Calculations on the CuAu-type IrNb(1 0 1) surface (6.9 Å thin film) with SevenNet-l3i5 (machine-learned potential) (remark: doubtful: the cells may differ in a second way, such as a distortion that only some of them made, so their differences needn't come from the stated change) yield a specific surface energy of 1.67 J/m^2.